{"formula": "LaY3O6", "sg": "R3", "case": "+2.4% biaxial strain in the (0001) plane, other dimensions held", "xc": "PET-OMat-S (machine-learned potential)", "strain energy Es [meV/atom]": 18.52, "average of the two in-plane principal stresses (tension taken as positive) [GPa]": 7.626}